First-principles data

Formula  Symmetry  System  Method  Bulk modulus K [GPa]
CsNa2Bi  Fm-3m, #225  on the lattice of CsNa2Sb  DFT (LDA)  25
Mn2Co3Si  P6_3/mmc, #194  -  DFT (r2SCAN)  163